[r²SCAN+rVV10] clean Si(001)-2×1 with rebonded SB steps, reaction SiH3Cl(g) → SiH2Cl* + H* (dissociative adsorption) at the two atoms of the upper terrace's last dimer (bare Si and bare Si), 4.73 nm² cell (remark: the steps were kept buckled, though a level form with spins is lower in some methods): ΔZPE‡ (transition state minus adsorbed state) = -0.01 eV, change in the transition-state energy on including ZPE, versus separated reactants = 0.01 eV, change in the pre-reaction adsorption energy on including ZPE = 0.02 eV, zero-point vibrational energy (ZPVE) correction to the reaction energy of the product relative to the separated reactants = 0.04 eV